Calculated properties

When eta-Hf3N2 (R-3m) is calculated with DFT (r2SCAN), the density of electronic states g(E) within roughly 0.2 eV on either side of the Fermi level is 0.254 states/eV per atom, the direction-averaged ωp is 3.619 eV, the ħω_p,ab is 3.246 eV, the ħω_p,c is 4.269 eV, the directionally averaged resistivity–mean free path product is 20.47 10⁻¹⁶ Ω m² and the ρλ perpendicular to the c-axis is 23.27 10⁻¹⁶ Ω m².

We ran optB88-vdW on MoNi (Pmma, No. 51) ([001]–[100] shear strain: +6.75%) and found that its density of electronic states g(E) within roughly 0.2 eV on either side of the Fermi level is 0.946 states/eV per atom, its average vF is 3.139 10⁵ m/s, its total energy per atom referenced to zero strain is 17.64 meV per atom and its σ_shear is 6.123 GPa.

When MgYAuGa (F-43m) (-1% uniaxial strain along [110]) is calculated with DFT (LDA) (remark: doubtful), the density of electronic states g(E) within roughly 0.2 eV on either side of the Fermi level is 0.325 states/eV per atom and the average vF is 8.366 10⁵ m/s.

We ran SG4 on PdRuSi2 (P4/mmm, No. 123) and found that its density of electronic states g(E) within roughly 0.2 eV on either side of the Fermi level is 0.424 states/eV per atom, its average vF is 5.324 10⁵ m/s, its direction-averaged ωp is 5.622 eV, its ħω_p,ab is 5.648 eV, its ħω_p,c is 5.569 eV and its directionally averaged resistivity–mean free path product is 11.28 10⁻¹⁶ Ω m².

When AlCuIrNb (F-43m, No. 216) (cell parameters taken from NbCoCuAl) is calculated with TPSS, the density of electronic states g(E) within roughly 0.2 eV on either side of the Fermi level is 0.281 states/eV per atom and the average vF is 1.948 10⁵ m/s.

When Co2CuAl (Fm-3m) (on the lattice of Rh2CuAl) is calculated with WC, the density of electronic states g(E) within roughly 0.2 eV on either side of the Fermi level is 1.460 states/eV per atom, the average vF is 1.954 10⁵ m/s, the DOS spin polarization near EF is -67.03 % and the max. atomic spin moment ms is 0.797 μB.

We ran hybrid DFT (HSE06) on AgBiSn (F-43m, No. 216) and found that its density of electronic states g(E) within roughly 0.2 eV on either side of the Fermi level is 0.265 states/eV per atom and its average vF is 6.541 10⁵ m/s.

When AuHfInZn (F-43m, No. 216) is calculated with DFT-PBEsol, the density of electronic states g(E) within roughly 0.2 eV on either side of the Fermi level is 0.301 states/eV per atom, the arithmetic mean of the Voigt and Reuss shear moduli is 25.74 GPa, the isotropic Young's modulus in the Voigt–Reuss–Hill (VRH) scheme is 72.18 GPa, the elastic stiffness coefficient c11 is 139.1 GPa, the elastic stiffness coefficient c12 is 114.4 GPa and the elastic stiffness coefficient c44 is 41.90 GPa.

We ran hybrid DFT (HSE06) on AuNiTi4 (P4/mmm, No. 123) and found that its density of electronic states g(E) within roughly 0.2 eV on either side of the Fermi level is 0.476 states/eV per atom.

When YSc2InN (P4/mmm) (+1.5% uniaxial strain along [110], other dimensions held) is calculated with hybrid DFT (HSE06), the density of electronic states g(E) within roughly 0.2 eV on either side of the Fermi level is 0.408 states/eV per atom, the total energy per atom referenced to zero strain is 3.107 meV per atom and the axial stress under uniaxial loading (tensile positive) is 3.390 GPa.

When CaLaSi2 (Amm2, No. 38) is calculated with SCAN, the density of electronic states g(E) within roughly 0.2 eV on either side of the Fermi level is 0.597 states/eV per atom and the average vF is 3.163 10⁵ m/s.

We ran sX-LDA on HfSeTe (P3m1, No. 156) (external pressure of 1.5 GPa) and found that its density of electronic states g(E) within roughly 0.2 eV on either side of the Fermi level is 0.208 states/eV per atom.

We ran hybrid DFT (HSE06) on MoNbSi2 (Imm2, No. 44) (cell parameters taken from NbMoAs2) and found that its density of electronic states g(E) within roughly 0.2 eV on either side of the Fermi level is 0.456 states/eV per atom and its average vF is 4.019 10⁵ m/s.

We ran DFT-PBEsol on HfNbN (Pmn21) and found that its density of electronic states g(E) within roughly 0.2 eV on either side of the Fermi level is 0.324 states/eV per atom, its arithmetic mean of the Voigt and Reuss shear moduli is 131.4 GPa, its isotropic Young's modulus in the Voigt–Reuss–Hill (VRH) scheme is 330.7 GPa, its direction-averaged ωp is 2.473 eV, its directionally averaged resistivity–mean free path product is 31.09 10⁻¹⁶ Ω m² and its ν (Hill average) is 0.259.

We ran DFT-PBEsol on Ba2NRuZn (P4/mmm, No. 123) and found that its density of electronic states g(E) within roughly 0.2 eV on either side of the Fermi level is 0.532 states/eV per atom, its arithmetic mean of the Voigt and Reuss shear moduli is 29.64 GPa, its isotropic Young's modulus in the Voigt–Reuss–Hill (VRH) scheme is 76.83 GPa, its elastic stiffness coefficient c11 is 104.9 GPa, its elastic stiffness coefficient c12 is 13.79 GPa and its elastic stiffness coefficient c13 is 26.17 GPa.

When TiTa3Si2 (Fmm2) (+1.5% biaxial strain in the (001) plane) is calculated with HSEsol, the density of electronic states g(E) within roughly 0.2 eV on either side of the Fermi level is 0.443 states/eV per atom, the total energy per atom referenced to zero strain is 9.652 meV per atom and the half-trace of the in-plane stress tensor (compression negative) is 6.466 GPa.

When Cu2Rh (I4/mmm, No. 139) is calculated with vdW-DF2, the density of electronic states g(E) within roughly 0.2 eV on either side of the Fermi level is 1.221 states/eV per atom and the average vF is 2.901 10⁵ m/s.

We ran optPBE-vdW on L12 Pd3Ti and found that its density of electronic states g(E) within roughly 0.2 eV on either side of the Fermi level is 0.674 states/eV per atom and its average vF is 1.953 10⁵ m/s.

When C3GeSi4 (P-43m, No. 215) (external pressure of 6 GPa) is calculated with LAK, the density of electronic states g(E) within roughly 0.2 eV on either side of the Fermi level is 0.119 states/eV per atom.

We ran DFT-PBEsol on Hf2Mo2V (R-3m, No. 166) (uniaxial [11-20] strain of +1.2%) and found that its density of electronic states g(E) within roughly 0.2 eV on either side of the Fermi level is 1.106 states/eV per atom, its total energy per atom referenced to zero strain is 0.934 meV per atom and its axial stress under uniaxial loading (tensile positive) is 1.444 GPa.

We ran HISS on AgBaPdSr (F-43m, No. 216) and found that its density of electronic states g(E) within roughly 0.2 eV on either side of the Fermi level is 0.496 states/eV per atom, its average vF is 5.810 10⁵ m/s, its arithmetic mean of the Voigt and Reuss shear moduli is 12.08 GPa, its isotropic Young's modulus in the Voigt–Reuss–Hill (VRH) scheme is 31.92 GPa, its elastic stiffness coefficient c11 is 53.56 GPa and its elastic stiffness coefficient c12 is 17.94 GPa.

We ran DFT (LDA) on OScZr3 (Pm-3m, No. 221) and found that its density of electronic states g(E) within roughly 0.2 eV on either side of the Fermi level is 0.994 states/eV per atom, its arithmetic mean of the Voigt and Reuss shear moduli is 66.11 GPa, its isotropic Young's modulus in the Voigt–Reuss–Hill (VRH) scheme is 170.3 GPa, its elastic stiffness coefficient c11 is 209.5 GPa, its elastic stiffness coefficient c12 is 95.73 GPa and its elastic stiffness coefficient c44 is 73.09 GPa.

When Ge2Nb2ScY (P4mm, No. 99) is calculated with optB86b-vdW, the density of electronic states g(E) within roughly 0.2 eV on either side of the Fermi level is 1.055 states/eV per atom.

When TiZn4Zr (F-43m, No. 216) (+2.25% (001) biaxial strain, out-of-plane dimension fixed) is calculated with DFT-PBEsol, the density of electronic states g(E) within roughly 0.2 eV on either side of the Fermi level is 0.715 states/eV per atom, the DOS spin polarization near EF is -23.82 %, the max. atomic spin moment ms is 1.158 μB, the total energy per atom referenced to zero strain is 12.69 meV per atom and the half-trace of the in-plane stress tensor (compression negative) is 5.589 GPa.

We ran WC on CaLaO6Ti2 (R32, No. 155) and found that its density of electronic states g(E) within roughly 0.2 eV on either side of the Fermi level is 0.296 states/eV per atom.

We ran DFT-PBEsol on SrRhGa (P4/nmm) and found that its density of electronic states g(E) within roughly 0.2 eV on either side of the Fermi level is 0.311 states/eV per atom.

We ran DFT (r2SCAN) on Y3Ru2In (P4/mmm) and found that its density of electronic states g(E) within roughly 0.2 eV on either side of the Fermi level is 0.470 states/eV per atom, its direction-averaged ωp is 5.172 eV, its ħω_p,ab is 5.239 eV, its ħω_p,c is 5.035 eV, its directionally averaged resistivity–mean free path product is 12.52 10⁻¹⁶ Ω m² and its ρλ perpendicular to the c-axis is 12.20 10⁻¹⁶ Ω m².

We ran r2SCAN-L on Pt2Y3Zn (P4/mmm, No. 123) and found that its density of electronic states g(E) within roughly 0.2 eV on either side of the Fermi level is 0.591 states/eV per atom.

When titanium monoxide (P-62m, No. 189) (biaxially strained by -1.6% in the (10-10) plane) is calculated with hybrid DFT (HSE06), the density of electronic states g(E) within roughly 0.2 eV on either side of the Fermi level is 0.061 states/eV per atom, the total energy per atom referenced to zero strain is 8.300 meV per atom and the half-trace of the in-plane stress tensor (compression negative) is -8.364 GPa.

When AlB4Mo (P6/mmm, No. 191) (uniaxial strain ∥ [1-100]: -2.4%, transverse dimensions constant) is calculated with hybrid DFT (HSE06), the density of electronic states g(E) within roughly 0.2 eV on either side of the Fermi level is 0.252 states/eV per atom, the total energy per atom referenced to zero strain is 9.298 meV per atom and the axial stress under uniaxial loading (tensile positive) is -15.04 GPa.

We ran DFT-PBEsol on ZrPdNiAl (F-43m) and found that its density of electronic states g(E) within roughly 0.2 eV on either side of the Fermi level is 0.743 states/eV per atom and its average vF is 3.655 10⁵ m/s.

When Ag3MoRu3Ta (P-6m2, No. 187) is calculated with BLYP, the density of electronic states g(E) within roughly 0.2 eV on either side of the Fermi level is 0.837 states/eV per atom.